thermal ALD of RhSi on Si-terminated MnP-type RhSi(011) (axes b < a < c) from Rh(C2H4)2Cp, then SiH4, then H2, doses: 10 Pa for 2 s then 100 Pa for 10 s then 100 Pa for 10 s, with 5 s purges
functional: a mean-field microkinetic model on RPBE//rev-vdW-DF2 (worse than guessing on published processes)
remark: this model missed its lab check; the model has no sink for the precursor's carbon, so any that stays limits growth; no growth of RhSi; that may be false, as this functional puts deposition too far uphill
net Rh deposition per ALD cycle at 100 °C: 0.00 atoms/nm²
net Si deposition per ALD cycle at 100 °C: 0.00 atoms/nm²
net Rh deposition per ALD cycle at 200 °C: 0.00 atoms/nm²
net Si deposition per ALD cycle at 200 °C: 0.00 atoms/nm²
net Rh deposition per ALD cycle at 300 °C: 0.00 atoms/nm²
net Si deposition per ALD cycle at 300 °C: 0.00 atoms/nm²

Rh(111) surface under thermal ALD of Rh with RhF6, NH3 and H2 supplied in turn, doses: 10 Pa for 2 s then 100 Pa for 10 s then 100 Pa for 10 s, with 5 s purges
functional: a mean-field microkinetic model on optB88-vdW//rev-vdW-DF2 (worse than guessing on published processes)
remark: this model missed its lab check; saturation is unsure, as dense layers rebuild the surface; no growth of Rh; that may be false, as this functional puts deposition too far uphill; the outcome rests on a by-product's vapour pressure, which is very unsure; a gap in growth may be false, as a full layer can jam in the model
net Rh deposition per ALD cycle at 200 °C: 0.059 atoms/nm²